Task: estimate the DFT-r2SCAN result for Vac<sub>Al</sub><sup>0</sup> (next to 6 Al, 4 Ti and 2 Zr) in monoclinic ZrTi<sub>2</sub>Al<sub>5</sub> (space group C2/m, No. 12) (cell size N<sub>atoms</sub> = 32).
Answer: D(E) averaged from about 0.4 eV below to about 0.4 eV above E<sub>F</sub> 0.522 states/eV per atom

Task: estimate the r2SCAN+D3(BJ) result for a two-dimensional crystal of monoclinic Hf<sub>3</sub>TaSe<sub>4</sub>Te<sub>4</sub> (space group Cm, No. 8) (1L).
Answer: electron work function 4.8 eV

Q: What does DFT-PBEsol give for H<sub>i</sub><sup>0</sup> in monoclinic K<sub>2</sub>ThSnSe<sub>4</sub> (space group P2/m, No. 10) (32-atom cell, chemical potentials of the pure elements)?
A: The defect formation enthalpy ΔH<sub>f</sub> is 1.5 eV.

Q: What does DFT-r2SCAN give for the (10-10) facet of trigonal LaScPt<sub>2</sub>Ge<sub>2</sub> (space group P-3m1, No. 164) (15.1 Å thin film) (remark: doubtful: it includes the strain energy of another functional's geometry)?
A: The surface energy γ is 1.7 J m⁻².

Q: What does DFT-r2SCAN give for tetragonal TiMnFe<sub>2</sub>Ir<sub>2</sub>Al<sub>2</sub> (space group P-4m2, No. 115) (remark: doubtful)?
A: The D(E) averaged from about 0.4 eV below to about 0.4 eV above E<sub>F</sub> is 0.515 states/eV per atom, the spin polarisation near the Fermi level is -29.31 % and the maximum atom-resolved spin moment is 3.609 μ_B.

Task: estimate the DFT-PBEsol result for Zr substituting for Sc in YSc2N3 (space group P-3m1) (1 in 8).
Answer: energy of substitution -0.5 eV

Task: estimate the HSE03 result for the (111) facet of cubic Pt<sub>3</sub>O<sub>4</sub> (space group Pm-3n, No. 223) (8.1 Å thin film) (remark: doubtful: it includes the strain energy of another functional's geometry).
Answer: surface energy γ 1.8 J m⁻²

Q: What does DFT-PBEsol give for rhombohedral Y<sub>5</sub>N (space group R-3m, No. 166)?
A: The D(E) averaged from about 0.2 eV below to about 0.2 eV above E<sub>F</sub> is 1.031 states/eV per atom, the shear modulus (VRH average) is 27.79 GPa, the Young's modulus (Voigt–Reuss–Hill average) is 71.51 GPa, the elastic stiffness constant C<sub>11</sub> is 116.0 GPa, the elastic stiffness constant C<sub>12</sub> is 40.49 GPa and the elastic stiffness constant C<sub>13</sub> is 19.11 GPa.

Q: What does DFT-r2SCAN give for tetragonal Ca<sub>4</sub>ZnO<sub>5</sub> (space group I4, No. 79)?
A: The ΔH<sub>f</sub> is -2.8 eV atom⁻¹.

Task: estimate the HSEsol result for orthorhombic Co<sub>5</sub>GaBC (space group Imm2, No. 44) (remark: doubtful: it relaxed to a cell whose proportions differ from the given one's by over 8%).
Answer: D(E) averaged from about 0.4 eV below to about 0.4 eV above E<sub>F</sub> 0.188 states/eV per atom, spin polarisation near the Fermi level 16.42 % and maximum atom-resolved spin moment 2.046 μ_B

Q: What does DFT-PBEsol give for monoclinic Co<sub>2</sub>Ni<sub>2</sub>IrAl<sub>5</sub> (space group C2/m, No. 12)?
A: The D(E) averaged from about 0.4 eV below to about 0.4 eV above E<sub>F</sub> is 0.490 states/eV per atom and the E<sub>mix</sub> (ref. Co<sub>2</sub>Ni<sub>3</sub>Al<sub>5</sub> and Co<sub>2</sub>Ir<sub>3</sub>Al<sub>5</sub>, both C2/m) is 4.299 meV atom⁻¹.

Q: What does DFT-r2SCAN give for the (10-10) facet of trigonal Ni<sub>6</sub>Cu<sub>3</sub>Sn<sub>2</sub>Sb (space group P-3m1, No. 164) (10.8 Å thin film)?
A: The average distance from each atom to its closest neighbor is 2.465 Å, the slab thickness d between the centres of the outermost atoms is 9.538 Å and the min. internuclear distance is 2.362 Å.

Task: estimate the optB86b-vdW result for the (010) surface of Au4Al (space group Cmmm) (19.5 Å film) (remark: doubtful: it includes the strain energy of another functional's geometry).
Answer: surface energy γ 1.2 J m⁻²

Q: What does r2SCAN+D3(BJ) give for the (10-10) surface of BaZrO3 (space group R-3c) (6.8 Å film)?
A: The surface energy γ is 1.6 J m⁻².

Task: estimate the DFT-r2SCAN result for the (110) surface of Ta3VW4 (space group P4/mmm) (11.2 Å film).
Answer: electron work function 4.8 eV

Q: What does r2SCAN-L give for rhombohedral Mg<sub>4</sub>Au<sub>2</sub>In (space group R-3m, No. 166)?
A: The average volume per atom is 20 Å³ per atom.